{"compound": "monoclinic Sc7Hf12TiMo4N24", "space_group": "C2", "method": "r2SCAN", "mass density [g/cm3]": 9.98, "energy above the convex hull of competing phases [meV atom⁻¹]": 17, "E_coh per atom [eV per atom]": 6.95, "N(EF) [per eV per atom]": 0.07}
{"compound": "tetragonal WSiO5", "space_group": "I4/m", "method": "r2SCAN+rVV10", "mass density [g/cm3]": 5.15, "energy above the convex hull of competing phases [meV atom⁻¹]": 91, "E_coh per atom [eV per atom]": 6.47}
{"compound": "Ba4Sb6O19", "space_group": "I41/amd", "method": "r2SCAN", "mass density [g/cm3]": 5.95, "energy above the convex hull of competing phases [meV atom⁻¹]": 94, "E_coh per atom [eV per atom]": 4.72}
{"compound": "tetragonal CsRhPdSb2", "space_group": "I-4m2", "method": "r2SCAN+rVV10", "mass density [g/cm3]": 6.79, "energy above the convex hull of competing phases [meV atom⁻¹]": 77, "E_coh per atom [eV per atom]": 3.79, "N(EF) [per eV per atom]": 0.52}